Computed values

YPd5In2 [No. 139] was studied in r²SCAN, where its plasma frequency equals 4.04 eV, its rms Fermi velocity equals 6.15 ×10⁵ m/s, its resistivity times mean free path equals 19.9 ×10⁻¹⁶ Ω m², its lowest plasma frequency equals 3.56 eV, its highest plasma frequency equals 4.25 eV and its resistivity times mean free path along best axis equals 17.9 ×10⁻¹⁶ Ω m².
Within r2SCAN+rVV10, LaYAu2Bi4 [P4mm] (remark: metallic, and in good metals electrons carry most of the heat) is found to have a bulk over shear modulus of 2.95, a longitudinal sound speed of 2.97 km/s, a transverse sound speed of 1.44 km/s, a mean sound speed of 1.61 km/s, a Debye temperature of 161 K and a minimum lattice thermal conductivity of 0.36 W/(m K).